First-principles data

crystal; system; functional; remark; result
a 2-atom Ag cluster on Ru(0001); lowest form found, unreacted with the surface; r2SCAN+rVV10; "this method missed its lab check; the program warned about an electronic state"; "binding energy per atom against isolated adatoms (positive if bound) 0.06 eV; energy to detach one atom as an isolated adatom 0.12 eV; energy per atom relative to the bulk metal 0.10 eV; binding energy per atom against free atoms (positive if bound) 3.07 eV"
cluster of 2 Ag atoms on the bare (0001) surface of α-Al2O3; lowest-energy geometry found, no chemical reaction with the support; r2SCAN+rVV10; "this method missed its lab check; the flat form isn't level"; "binding energy per atom against isolated adatoms (positive if bound) 0.93 eV; energy to detach one atom as an isolated adatom 1.87 eV; energy per atom relative to the bulk metal 1.35 eV; binding energy per atom against free atoms (positive if bound) 1.82 eV"
Fe3 cluster adsorbed on clean TiN(100); lowest-energy geometry found, no chemical reaction with the support; RPBE; the same calculation in r2SCAN+rVV10 missed its lab check; "binding energy per atom against isolated adatoms (positive if bound) 0.71 eV; energy to detach one atom as an isolated adatom 1.07 eV; energy per atom relative to the bulk metal 1.70 eV; binding energy per atom against free atoms (positive if bound) 2.57 eV"
adsorbed aluminum cluster of 6 atoms on single-layer WS2; lowest-energy geometry found, no chemical reaction with the support; DFT (PBEsol); "the same calculation in r2SCAN+rVV10 missed its lab check; a larger cell may hold a lower, longer shape"; "binding energy per atom against isolated adatoms (positive if bound) 1.15 eV; energy to detach one atom as an isolated adatom 2.14 eV; energy per atom relative to the bulk metal 1.34 eV; binding energy per atom against free atoms (positive if bound) 2.47 eV; energy to split into adsorbed clusters of 4 and 2 atoms 2.83 eV; energy to split into adsorbed clusters of 3 and 3 atoms 3.51 eV"
Mo_3/H:Si(100)-(2×1), each dimer atom singly H-capped; best structure found, including reacted configurations; r2SCAN+rVV10; "this method missed its lab check; an atom lies within the surface; includes the cost of raising sunken adatoms to the surface; it reacts with the surface, and a lower structure may well be missing"; binding energy per atom against isolated adatoms (positive if bound) 1.12 eV
a 3-atom Al cluster on Cu(100); lowest form found, unreacted with the surface; r2SCAN+rVV10; this method missed its lab check; "binding energy per atom against isolated adatoms (positive if bound) 0.14 eV; energy to detach one atom as an isolated adatom 0.26 eV; energy per atom relative to the bulk metal -0.18 eV; binding energy per atom against free atoms (positive if bound) 3.92 eV"
a 6-atom In cluster on a free monolayer of MoS2, with one top S in 16 missing; lowest form found, unreacted with the surface; HSE06+D3(BJ)//r2SCAN+rVV10; "the same calculation in r2SCAN+rVV10 missed its lab check; each separated part has a vacancy of its own; a larger cell may hold a lower, longer shape; the program warned about an electronic state; the flat form isn't level"; "binding energy per atom against isolated adatoms (positive if bound) -0.58 eV; energy to split into adsorbed clusters of 4 and 2 atoms -1.44 eV"
Au2 cluster adsorbed on clean GaN(10-10); lowest-energy geometry found, no chemical reaction with the support; rev-vdW-DF2; the same calculation in r2SCAN+rVV10 missed its lab check; "binding energy per atom against isolated adatoms (positive if bound) 0.62 eV; energy to detach one atom as an isolated adatom 1.25 eV; energy per atom relative to the bulk metal 0.75 eV; binding energy per atom against free atoms (positive if bound) 2.62 eV"
4-atom Co cluster on θ-TaN(0001) with a full layer of NH in the sites of the next N; lowest-energy geometry found, no chemical reaction with the support; r2SCAN+rVV10; "this method missed its lab check; a lower flat form between the capping groups may have been missed; the program warned about an electronic state; the slab's magnetism may be an artefact; a cluster changed between flat and heaped in this method; its magnetic state differs between methods; an idealized termination"; "binding energy per atom against isolated adatoms (positive if bound) 0.02 eV; energy to detach one atom as an isolated adatom -0.55 eV; binding energy per atom against free atoms (positive if bound) 2.98 eV"
a 4-atom Ru cluster on α-cristobalite SiO2(101) with 4.9 single silanols per nm²; lowest form found, unreacted with the surface; HSE06+D3(BJ)//r2SCAN+rVV10; "the same calculation in r2SCAN+rVV10 missed its lab check; may include a change of the surface itself; rests on an intact structure that is metastable against reacting with the surface"; binding energy per atom against isolated adatoms (positive if bound) 1.99 eV
a 5-atom Ag cluster on W(110); lowest form found, unreacted with the surface; DFT (PBEsol); the same calculation in r2SCAN+rVV10 missed its lab check; "binding energy per atom against isolated adatoms (positive if bound) 0.14 eV; energy to detach one atom as an isolated adatom 0.22 eV; energy per atom relative to the bulk metal -0.16 eV; binding energy per atom against free atoms (positive if bound) 3.25 eV; energy to split into adsorbed clusters of 3 and 2 atoms 0.32 eV"
cluster of 5 Ag atoms on a 1L h-BN sheet; lowest-energy geometry found, no chemical reaction with the support; DFT (PBEsol); "the same calculation in r2SCAN+rVV10 missed its lab check; the program warned about an electronic state"; "binding energy per atom against isolated adatoms (positive if bound) 1.39 eV; energy to detach one atom as an isolated adatom 1.54 eV; energy per atom relative to the bulk metal 1.57 eV; binding energy per atom against free atoms (positive if bound) 1.52 eV; energy to split into adsorbed clusters of 3 and 2 atoms 1.61 eV"
cluster of 6 iridium atoms on a bare (10-10)-oriented wurtzite ZnO substrate; lowest-energy geometry found, no chemical reaction with the support; HSE06+D3(BJ)//r2SCAN+rVV10; "the same calculation in r2SCAN+rVV10 missed its lab check; a larger cell may hold a lower, longer shape; rests on an intact structure that is metastable against reacting with the surface; the program warned about an electronic state; the flat form isn't level"; "binding energy per atom against isolated adatoms (positive if bound) 2.07 eV; binding energy per atom against free atoms (positive if bound) 4.57 eV; energy to split into adsorbed clusters of 4 and 2 atoms 2.71 eV"
2-atom molybdenum cluster supported on bare β-Si3N4(0001); lowest-energy geometry found, no chemical reaction with the support; HSE06+D3(BJ)//r2SCAN+rVV10; "the same calculation in r2SCAN+rVV10 missed its lab check; an atom lies within the surface; the program warned about an electronic state; the surface is metastable, as it has a lower form"; "binding energy per atom against isolated adatoms (positive if bound) -0.06 eV; energy to detach one atom as an isolated adatom -0.11 eV; binding energy per atom against free atoms (positive if bound) 5.20 eV"
adsorbed indium cluster of 3 atoms on single-layer WSe2; lowest-energy geometry found, no chemical reaction with the support; r2SCAN+rVV10; this method missed its lab check; "binding energy per atom against isolated adatoms (positive if bound) 0.51 eV; energy to detach one atom as an isolated adatom 0.93 eV; binding energy per atom against free atoms (positive if bound) 1.42 eV"
Ir5 cluster adsorbed on clean MgO(100); lowest-energy geometry found, no chemical reaction with the support; rev-vdW-DF2; "the same calculation in r2SCAN+rVV10 missed its lab check; a larger cell may hold a lower, longer shape"; "binding energy per atom against isolated adatoms (positive if bound) 2.59 eV; energy to detach one atom as an isolated adatom 3.26 eV; energy per atom relative to the bulk metal 2.93 eV; binding energy per atom against free atoms (positive if bound) 4.78 eV; energy to split into adsorbed clusters of 3 and 2 atoms 4.41 eV"